Ti$_{3}$Pd$_{5}$ [P4/mmm, #123], substitutional nickel on the titanium site (Ni$_\text{Ti}$) (next to 9 Pd and 5 Ti), substituted fraction x = 1/12 by HSE → density of states within about 0.4 eV of the Fermi level 0.452 states/eV per atom
Pb$_{5}$STe$_{4}$ [C2/m, #12], (100) facet, 12.9 Å slab by HSE → mean distance to the nearest neighbour 2.954 Å, distance between the film's outermost nuclei 12.05 Å, shortest distance between two atoms 2.699 Å
Ta$_{5}$Ti$_{3}$C$_{8}$ [C222, #21], neutral titanium on the tantalum site (Ti$_\text{Ta}$) (site 2 of 4), 32-atom host supercell by HSE → density of states within about 0.4 eV of the Fermi level 0.237 states/eV per atom
Fe2PdNi6 [C2/m] by r²SCAN → density of states within about 0.2 eV of the Fermi level 0.818 states/eV per atom, spin polarisation near the Fermi level -68.58 %, largest spin moment on one atom 3.111 μB
LiHfRhPb [F-43m] by r²SCAN → volume 17.0 Å³ per atom
CdZnS$_{2}$ [Pna2$_{1}$, #33], (110) facet, 10.3 Å slab by r²SCAN → surface energy 0.73 J/m²
In3Ga2Sb5 [F222], Sn substituting for Sb (site 3 of 3), 1 in 15 by HSE → calculated gap between filled and empty levels 0.000 eV
Fe3Pt2Pd [P2/m] by PET-OMat-S (machine-learned potential) → bulk modulus 192 GPa